First-principles data

Crystal & Case & Theory & Result \\
\hline
gaseous FeH⁺ & quintet, cation of: iron monohydride & ωB97X-D3(BJ) & Fe-H distance 1.571 Å \\
gaseous FeH2(CO)2⁻ & doublet, anion of: dicarbonyldihydridoiron & ωB97X-D3(BJ) & Fe-H distance (center to ligand) 1.592 Å; Fe-C distance (center to ligand) 1.758 Å; C-Fe-C angle 101 degrees; smallest C-Fe-H angle 88 degrees; largest C-Fe-H angle 171 degrees; H-Fe-H angle 83 degrees \\
gaseous FeH(CO)4⁻ & singlet, anion of: tetracarbonylhydridoiron & ωB97X-D3(BJ) & Fe-H distance 1.528 Å; shortest Fe-C distance (center to ligand) 1.760 Å; longest Fe-C distance (center to ligand) 1.768 Å; smallest C-Fe-C angle 98 degrees; largest C-Fe-C angle 118 degrees; smallest C-Fe-H angle 82 degrees \\
gaseous FeH(CO)2⁻ & triplet, anion of: dicarbonylhydridoiron & ωB97X-D3(BJ) & Fe-H distance 1.694 Å; Fe-C distance (center to ligand) 1.811 Å; C-Fe-C angle 94 degrees; C-Fe-H angle 133 degrees \\
gaseous FeH2 & name: iron dihydride & ωB97X-D3(BJ) & Fe-H distance (center to ligand) 1.656 Å; H-Fe-H angle 180 degrees \\